Within r²SCAN+rVV10, a (010) slab of orthorhombic perovskite PaNaO$_{3}$ (remark: may be polar) is found to have a surface energy of 1.7 J/m².

A (100) slab of ScMg$_{6}$LiO$_{8}$ (P4/mmm, tetragonal) was studied in DFT-r2SCAN (remark: may be polar), where its surface energy equals 1.3 J/m².

Within DFT-r2SCAN, the (20-1) surface of Pd4Cu3 (C2/m) is found to have a surface energy of 1.6 J/m².

A (210) slab of Ti$_{2}$ZrGe (P4$_{2}$/n, tetragonal) was studied in r²SCAN+rVV10, where its surface energy equals 2.0 J/m².

A (310) slab of Ti (P4$_{1}$32, cubic) was studied in DFT-r2SCAN, where its surface energy equals 1.9 J/m². In the lab, Ti (phase not stated) shows a mean surface energy of 1.69 J/m² (at the melting point).

A (10$\bar{1}$4) slab of rhombohedral AgSbTe$_{2}$ was studied in DFT-r2SCAN, where its surface energy equals 0.2 J/m².

Within r²SCAN+rVV10, a (1$\bar{1}$1) slab of SnHgAg$_{2}$Te$_{3}$S (P1, triclinic) is found to have a surface energy of 0.4 J/m².

Within DFT-r2SCAN, the (110) surface of KSrBiHfO6 (F-43m) is found to have a surface energy of 1.2 J/m².

Within DFT-r2SCAN, a (101) slab of Pd$_{7}$ScSi$_{2}$ (I4/mmm, tetragonal) is found to have a surface energy of 1.6 J/m².

Within DFT-r2SCAN, the (010) surface of MnPt5 (Cmmm) is found to have a surface energy of 1.9 J/m².

Within DFT-r2SCAN, a (001) slab of Mg$_{2}$GeN$_{2}$ (P4$_{2}$/mbc, tetragonal) is found to have a surface energy of 0.9 J/m².

The (100) surface of Ti5CoSb2 (I4/mcm) was studied in DFT-r2SCAN, where its surface energy equals 1.2 J/m².

Within DFT-r2SCAN, a (111) slab of Zn$_{9}$Au$_{2}$Ho (I4$_{1}$/amd, tetragonal) is found to have a surface energy of 1.3 J/m².

Within DFT-r2SCAN, a (001) slab of Sc$_{6}$BiLa$_{17}$O$_{36}$ (P1, triclinic) is found to have a surface energy of 1.0 J/m².

Within r²SCAN+rVV10, the (10-2) surface of KV2Te3 (P21/m) is found to have a surface energy of 0.7 J/m².

A (109) slab of Ni$_{5}$Fe$_{4}$ (I4/mmm, tetragonal) was studied in DFT-r2SCAN, where its surface energy equals 2.3 J/m².